crystal; space group; case; theory; remark; ¹³⁹La isotropic hyperfine coupling constant [MHz]; anisotropic HF constant b of ¹³⁹La (defined by A∥ = a + 2b) [MHz]
hexagonal La2O3; P-3m1; F on O's site next to a vacancy of La, charge -3, spin 1/2, on the O site with 4 La at a mean 2.39 Å, about Cs symmetry, nucleus: La with 7 O at 2.33 to 2.70 Å, 3.87 Å from the atom with the most spin, mean of 2 alike; r2SCAN on HSE06 geometries; "hardly checked against measurements for such a metal; the orbital term is left out, and may be large; the isotropic part lacks core polarization"; 16.6; -0.32